First-principles data

Fm-3m Pd(111) on P63/mmc Na3P(10-10), fit 3 by r2SCAN+rVV10 => shortest distance across 2.24 Å, interface dipole 3.46 eV
film of fcc Al(111) on α-SnWO4(010) by r2SCAN+rVV10 => shortest distance across 2.87 Å, interface dipole 0.148 eV
film of cubic LaSe(100) on tetragonal NiF2(100) by r2SCAN+rVV10 => shortest distance across 2.30 Å, interface dipole -3.43 eV
film of rhombohedral Ni3S2(10-11) on anti-bixbyite Mg3P2(100) by r2SCAN+rVV10 => shortest distance across 2.18 Å, interface dipole 0.613 eV